r2SCAN gives Sc5Rh in C2/m (remark: the magnetic order is undecided) a highest magnetic moment on any atom of 0.41 μ_B, a saturation magnetisation μ_0M_s of 0.00 T, a magnitude of the spin polarisation P at the Fermi energy of 0.00 % and a lowest energy among non-FM spin configurations, referenced to FM of -4 meV per magnetic atom. r2SCAN+U predicts that CuV2(PO4)3 in C2 has a highest magnetic moment on any atom of 0.89 μ_B, a saturation magnetisation μ_0M_s of 0.11 T and a lowest energy among non-FM spin configurations, referenced to FM of 3 meV per magnetic atom. r2SCAN+U predicts that Ca2V3O8 in C2/m (remark: the magnetic order is undecided) has a highest magnetic moment on any atom of 0.81 μ_B, a saturation magnetisation μ_0M_s of 0.22 T and a lowest energy among non-FM spin configurations, referenced to FM of 0.0 meV per magnetic atom. r2SCAN predicts that MnCo3Ga2 in Cmmm has a highest magnetic moment on any atom of 3.36 μ_B, a saturation magnetisation μ_0M_s of 0.00 T, a magnitude of the spin polarisation P at the Fermi energy of 0.00 % and a lowest energy among non-FM spin configurations, referenced to FM of -28 meV per magnetic atom.